[HSE06] Rb2TeO2F4 (I4/m), (101) surface, 20.4 Å film: mean distance to the nearest neighbour = 2.115 Å, distance between the film's outermost nuclei = 18.50 Å, shortest distance between two atoms = 1.797 Å
[PET-OMat-S (machine-learned potential)] D022 VAl3 (I4/mmm), Mn substituting for Al (site 2 of 2), 1 in 27: substitution energy = 0.62 eV